At the optPBE-vdW level, a (10-10) film of La3Bi2Se (about 12 Å thick (on the ordered crystal's own axes), with Mo for the outermost Bi) shows a magnetic moment per atom of 0.08 Bohr magnetons per atom.